{"compound": "Bi2(CO3)3", "space_group": "Cm", "method": "rev-vdW-DF2", "magnetization M [μ_B/atom]": 0.00}
{"compound": "MgCuSn", "space_group": "F-43m", "method": "r²SCAN", "magnetization M [μ_B/atom]": 0.00}